Simulation summary

| crystal | symmetry | case | functional | result |
|---|---|---|---|---|
| LiMgPtSb | F-43m, cubic | - | N12-SX | electronic density of states near the Fermi level (within about 0.2 eV) 0.092 states/eV per atom |
| Cu<sub>3</sub>Pt | Pm-3m, cubic | +3% uniaxial strain along [110] | r²SCAN | electronic density of states near the Fermi level (within about 0.2 eV) 0.433 states/eV per atom; average Fermi velocity 6.101 10⁵ m/s; E(ε) − E(0) 5.273 meV atom⁻¹; σ (uniaxial, tension positive) 4.207 GPa |